DFT results

PBEsol ΔSCF on r²SCAN+rVV10 geometries predicts that a C atom (in C3H9Si; bonded to 3 H and Si; one of 3 alike) of reacted SiHMe3 (split into C3H9Si (on O) and H (on Ru)) on (2×2)-O_hcp/Ru(0001) at θ_O = 0.25 (adsorbed at an areal density of 0.99/nm²) (remark: not checked against measurements; other products may be lower; the hole is probably overscreened in this small cell) has a core-level C 1s binding-energy shift (relative to C bonded to 3 H and Si in gaseous SiHMe3, after adding the adsorbate-free surface's work function) of -0.58 eV.
r2SCAN gives P substituting for Al at the Σ3 (112)[1-10] symmetric tilt grain boundary in L12 Al3Sc (0.61 solute atoms/nm²) a shortest phosphorus-scandium distance of 2.62 Å, a shortest phosphorus-aluminum distance of 2.72 Å, a net atomic charge of the P solute from Bader analysis of -1.96 e and a normal expansion relative to the clean grain boundary of -0.02 Å.
optB88-vdW//rev-vdW-DF2 gives the reaction Rh(EtCp)(CO)2* → Rh(CO)2* + (EtCp)* on Rh(111) (remark: the same calculation in rev-vdW-DF2 missed its lab check; it probably has a faster way to split; DFT didn't follow the whole path) an activation energy (E_a) relative to the adsorbed reactant state of 0.37 eV and a transition-state energy relative to the gas-phase reactant of -3.05 eV.
r²SCAN+rVV10 gives the reaction O-H* + Ru(PhEt)(Et-chd) → O-Ru(PhEt)(Et-chd·H)* (Ru(PhEt)(Et-chd) = (1-ethyl-1,4-cyclohexadiene)(ethylbenzene)ruthenium) on Cu2O(100) with 5.6 bridging OH per nm² (a model of copper's native oxide) (1.43 nm² cell) a partial charge of the reacting O atom at the transition state from Bader analysis of -1.10 e, a partial charge of the reacting H atom at the transition state from Bader analysis of 0.14 e, a partial charge of the reacting Ru atom at the transition state from Bader analysis of 0.80 e and a partial charge of the reacting C atom at the transition state from Bader analysis of -0.09 e.
CCSD(T)//ωB97X-D3(BJ) gives the gas-phase dissociative ionization e⁻ + i-Si4H10 → SiH(SiH3)2⁺ + SiH3 + 2 e⁻ (remark: not checked against measurements) a thermochemical threshold E_th(0 K) of 10.53 eV.
ωB97M-V without VV10//ωB97X-D3(BJ) gives gaseous C3H8 (name: propane) a magnitude of the dipole moment of 0.09 D and a rotationally averaged electronic polarisability in the static limit of 6.10 Å³.
r2SCAN predicts that Co at the Cu(111)/TaN(0001) coincidence interface with Ta-terminated WC-type TaN (0.66 nm² of interface per solute atom, surface cell ratio 4:3, relative rotation 30°, residual TaN strain -0.6% / -0.6%) (remark: this method missed its lab check; an idealized interface, with no sites tried inside the TaN; the host has moments that may be an artifact; the conductor would break within itself first) has a ΔW_sep per solute atom (Rice-Wang), solute on the TaN fracture surface, negative for embrittlement of -0.12 eV and a segregation-induced change in W_sep per unit area (solute staying on the TaN fracture surface) of -0.03 J/m².
r2SCAN predicts that an O atom (bonded to 1 In, 1 Ga and 1 Zn; 3.19 Å from the defect) at an O vacancy (charge +2; the missing O was bonded to 1 In, 1 Ga and 1 Zn; nearest metals Zn at 2.3 Å, Ga at 2.7 Å, In at 3.0 Å, In at 3.1 Å and Ga at 3.4 Å) in amorphous In-Ga-Zn-O (In:Ga:Zn = 2:1:2) (remark: such values missed their lab check; a learned potential made the glass; the sign means little, as η is near 1) has a ¹⁷O quadrupolar coupling constant C_Q of 5.22 MHz and a η_Q of 0.90.
ωB97M-V/SMD//B3LYP-D4 predicts that the aqueous cleavage of the Si-O bond of Si(OSiH3)F2-OSiH3 (a cluster model of SiO2) by HF (no further explicit waters, etchant at 1 mol/L, associative path) (remark: this method missed its lab check; the change with temperature is unreliable) has a Gibbs free energy barrier at 80 °C (largest rise from the reactants or any preceding minimum) of 114.9 kJ/mol and a log10 of the Eyring rate constant per bond (s⁻¹) at 80 °C and 1 M etchant of -4.1.
r2SCAN gives hydrogen interstitial (H_i) in amorphous In-Zn oxide with In:Zn = 1:1 (remark: a learned potential made the glass; probably too shallow; leaves out levels buried in the valence band; some of its traps are shallow in r2SCAN, and may ionise in a larger cell) a standard deviation over sites of the occupied Kohn-Sham level of H, charge -1 of 0.18 eV.
transition-state theory with Eckart tunneling on ωB97M-V//ωB97X-D3(BJ) gives the gas-phase reaction MoOF4 + SiH(NH2)3 → MoH(OSi(NH2)3)F4 (second reactant: a molecular model of a hydride on nitride; surface modeled: silicon nitride) (remark: not checked against measurements; another of the model's groups binds in the highest saddle, which may lie too low) a decadic logarithm of the fraction of reactive collisions in the infinite-pressure limit at 100 °C of -16.4, a decadic logarithm of the fraction of reactive collisions in the infinite-pressure limit at 200 °C of -14.4, a decadic logarithm of the fraction of reactive collisions in the infinite-pressure limit at 300 °C of -13.1 and a decadic logarithm of the fraction of reactive collisions in the infinite-pressure limit at 400 °C of -12.1.
r²SCAN-D4/SMD//B3LYP-D4 with no outer waters predicts that the binding of the C2H3O2⁻ anion to [Ba(H2O)9]²⁺ yielding [Ba(C2H3O2)(H2O)7]⁺ + 2 H2O in water (ligand, in any protonation state: acetate) (remark: the same calculation in ωB97M-V/SMD missed its lab check; the method's mean absolute error on like measurements is 8.8 log units) has a log₁₀ K_bind (25 °C) of 3.8.
r2SCAN gives vanadium (V, which isn't a vacancy) on Zr's site in monoclinic ZrO2 (P21/c) (charge +1) a Bader effective charge of an individual O atom at a distance of 2.8 Å from the defect center of -1.30 e, a Bader effective charge of an individual Zr atom at a distance of 3.2 Å from the defect center of 2.66 e, a Bader effective charge of an individual Zr atom at a distance of 3.4 Å from the defect center of 2.67 e, a q_Bader(Zr) averaged over 2 atoms 3.5 Å from the defect center of 2.67 e, a q_Bader(Zr) averaged over 2 atoms 3.6 Å from the defect center of 2.66 e and a q_Bader(O) averaged over 2 atoms 3.6 Å from the defect center of -1.29 e.
transition-state theory on r²SCAN+rVV10 gives one NO molecule on suspended single-layer h-BN with a tetravacancy (one N plus its three neighbors) whose 6 edge atoms are substituted with O (remark: not checked against measurements; a lower site may be missing; rough, by a factor of ten or more; no tunnelling) a log10 of the number of permeation-barrier crossings per pore per second from feed gas at 1 bar and 25 °C of -3.5, a log10 of the pre-exponential term of the membrane-crossing rate in s⁻¹ per pore, from feed gas at 1 bar and 25 °C of 3.6, a log10 of the number of permeation-barrier crossings per pore per second from feed gas at 1 bar and 400 °C of 1.1 and a log10 of the pre-exponential term of the membrane-crossing rate in s⁻¹ per pore, from feed gas at 1 bar and 400 °C of 4.2.
HSE06 predicts that Ir_Al in CuAu-ordered GaAlAs2 (ordered phase of the alloy) (remark: spin-orbit coupling matters here, and is left out; less sure for a partly filled d or f shell; a charge may not be stable; a lower state may be missing) has a trap level E_t − E_v (+/2+) of 0.26 eV and a trap depth E_c − E_t (+/2+) of 1.59 eV.
r2SCAN gives an O atom (bonded to 2 In and 1 Ga; 2.73 Å from the defect) at an O vacancy (charge 0; the missing O was bonded to 2 In and 1 Ga; nearest metals In at 1.6 Å, In at 1.8 Å, Ga at 2.2 Å, Ga at 3.6 Å and Ga at 3.7 Å) in amorphous oxide of In and Ga in the atomic ratio 1:1 (remark: not checked against measurements; a learned potential made the glass; with the core hole its sign may differ) an O 1s BE shift (initial state only) vs. mean O BE of the defect-free film of 0.31 eV and an initial-state ΔBE(O 1s) vs. the same atom without the defect of 0.41 eV.
DD-r²SCAN gives Al_i in aluminum nitride (AlN) (ground-state structure at each charge state q) (remark: not checked against measurements) a charge-state +3 relaxation volume, Fermi level pinned to the valence band edge of 9.1 Å³, a relaxation volume ΔV_rel of the +3 charge state, Fermi energy at the conduction band edge of 30.2 Å³, a strain derivative of the defect formation energy, dE_f/dε, for biaxial tension in the (001) plane, q = +3, E_F at the VBM of 77 meV/%, a strain derivative of the defect formation energy for uniaxial stress along [100] (tensile strain positive), charge state +3, E_F at the VBM, minimum over defect orientations of 20 meV/% and a formation energy change per unit tensile strain under [100] uniaxial stress, highest value over orientations, q = +3, E_F at the valence band maximum of 41 meV/%.
LAK on r²SCAN geometries predicts that an O atom (bonded to 2 In and 1 Ga; 3.75 Å from the defect) at interstitial H (charge +1; as a hydroxyl; nearest metals In at 2.5 Å, In at 2.5 Å, Zn at 2.6 Å, In at 2.7 Å and In at 2.7 Å) in amorphous InGaZnO4 with a low mass density of 4.75 g cm⁻³ (remark: such values missed their lab check; a learned potential made the glass) has a ¹⁷O quadrupolar coupling constant C_Q of 4.41 MHz.
B3LYP-D4/C-PCM predicts that the second intermediate in the aqueous cleavage of the Si-N bond of SiF3-N(SiH3)2 (a cluster model of silicon nitride) by F⁻ (3 further explicit waters, etchant at 1 mol/L, associative path; at this point: adduct) has a Si–N(leaving group) distance of 1.818 Å, a Si-O bond length (entering group) of 1.964 Å and an angle between the newly formed bond and the leaving-group bond of 88 degrees.
HISS predicts that a near-interfacial (V_O + NH) defect in a-SiO2/a-InGaZnO4 heterostructure model 2 (depth in a-InGaZnO4 = 2.3 Å, relative to interface 1) (remark: one site in one model; the passivant doesn't stay bonded at the defect; includes a wider rearrangement of the stack; an unsure charge correction; the same calculation in HSE06 missed its lab check) has a Fermi level above the amorphous InGaZnO4 VBM at which charge states +4 and +3 have equal formation energy of 1.32 eV and a Fermi level above the amorphous InGaZnO4 VBM at which charge states +3 and +2 have equal formation energy of 2.12 eV.
transition-state theory on rev-vdW-DF2//r²SCAN+rVV10 gives the reaction O-H* + RuCpEt(CO)2 → O-Ru(C5H5)(CO)2* + C2H6 (RuCpEt(CO)2 = dicarbonyl(cyclopentadienyl)(ethyl)ruthenium) at a full inhibitor layer of acetic acid (bound by AcOH + OH* → C2H3O2* + H2O; 0.7 per nm²) on methylated a-SiO2 representing SiOCH, with surface densities of 2.8 nm⁻² for Si-CH3 and 1.4 nm⁻² for OH (1.45 nm² periodic slab, gas held at 10 Pa) (remark: not checked against measurements; one patch of a glass that a learned potential made; the slab may have a lower form; with estimated vibrations) a log k (base 10, k in s⁻¹) for the surface reaction from the adsorbed state at 250 °C of -8.3.
PBEsol on r²SCAN geometries predicts that interstitial Li in HfN (Fm-3m) (remark: not checked against measurements) has a solution energy of Li relative to bulk Li of 4.59 eV.
PBEsol predicts that the band of the umbrella of CH3 bonded to C (2 modes per cell) at the reacting site after the step O-H* + Hf(MeCp)2Me(OMe) → O-Hf(MeCp)2(OMe)* + CH4 on hydroxyl-terminated α-Al2O3(0001) (15.3 μ-OH/nm²) (slab model with a cell area of 1.4 nm²) (remark: such values missed their lab check in r2SCAN+rVV10; the product may have lower forms) has an intensity-weighted band center in the harmonic approximation of 1331 1/cm.
ωB97M-V//ωB97X-D3(BJ) predicts that the gas-phase dissociation IrCl3(NH2)⁺ → IrCl3⁺ + NH2 (remark: not checked against measurements; a ground state's spin is unsure) has a fragmentation energy at 0 K of 3.06 eV.
CCSD(T)//ωB97X-D3(BJ) predicts that gas-phase negative ion formation via e⁻ + IrCl2(NH2) → IrCl(NH2)⁻ + Cl (remark: not checked against measurements) has a thermochemical threshold E_th(0 K) of 0.92 eV.
r²SCAN+rVV10 predicts that a Si atom (in C3H10NSi; bonded to N and 3 C) of reacted SiMe3(NHSiMe3) (split into C3H9Si (on O) and C3H10NSi (on Hf)) on clean m-HfO2(-111) (adsorbed at an areal density of 0.76/nm²) (remark: other products may be lower) has a silicon–nitrogen bond length of 1.73 Å, a silicon–carbon bond length of 1.87 Å and a perpendicular height above the outermost heavy atom of the adsorbate-free substrate of 2.2 Å.
binary-encounter-Bethe (BEB) theory on Hartree-Fock orbitals with an ωB97M-V threshold gives gaseous Li(OH) (name: hydroxolithium) (remark: not checked against measurements) a Maxwellian electron-impact ionization rate coefficient at T_e = 2 eV of 2.8e-16 m³/s, a Maxwellian electron-impact ionization rate coefficient at T_e = 3 eV of 1.7e-15 m³/s, a Maxwellian electron-impact ionization rate coefficient at T_e = 5 eV of 8.8e-15 m³/s and a Maxwellian electron-impact ionization rate coefficient at T_e = 10 eV of 3.7e-14 m³/s.
LAK on r²SCAN geometries predicts that an O atom (bonded to 2 In and 2 Zn at 1.96 to 2.31 Å) in amorphous In-Ga-Zn oxide (In:Ga:Zn = 3:1:2) (defect-free, quenched sample 1) (remark: such values missed their lab check; a learned potential made the glass; the sign means little, as η is near 1) has a ¹⁷O quadrupolar coupling constant C_Q of 2.99 MHz.
rev-vdW-DF2 on r²SCAN+rVV10 geometries gives the reaction Si-F + NH3 → Si-NH2 + HF of one molecule with one Si-F bond in fluorinated silica glass (SiOF) at 7 at.% F (simulated as Si36F8O68) (one typical 1.58 Å bond, first coordination shell of the target Si: 1 × F at 1.58 Å and 3 × O at 1.60, 1.61, 1.61 Å, leaving F 1-fold coordinated by Si) (remark: not checked against measurements; the glass is a bond-switching model) a reactant complex energy with respect to the isolated molecule and the empty glass of -0.32 eV.
LDA predicts that TiO2 (anatase, 8 f.u.) with Ti partially replaced by 2 Ga and 1 W (most stable configuration found, fully relaxed cell, Cm symmetry, parent anatase axes a ≤ b) (remark: not checked against measurements; includes local shifts around the defects) has an average a-axis polar displacement of titanium atoms of 0.000 Å, an average polar shift of Ti in the b direction of 0.009 Å, a site-averaged Ti polar displacement δ_c of 0.025 Å and an ionic polarization P_ion (nominal charges) of 2.2 μC cm⁻².
r²SCAN+rVV10//PBE0-D3(BJ) gives the gas-phase reaction Al(CH3)2Cl → Al(CH2)Cl + CH4 (remark: the same calculation in ωB97M-V missed its lab check on main-group barriers) a transition-state enthalpy relative to reactants at 298 K, one step of 317.0 kJ/mol.
a collision-limit estimate on PBE0-D3(BJ) predicts that the gas-phase reaction Sn(CH2tBu)Cl3 → SnCl3 + CH2tBu (remark: not checked against measurements) has a log10(k∞,max/s⁻¹) at 200 °C of -9.7, a log10(k∞,max/s⁻¹) at 300 °C of -4.4 and a log10(k∞,max/s⁻¹) at 400 °C of -0.7.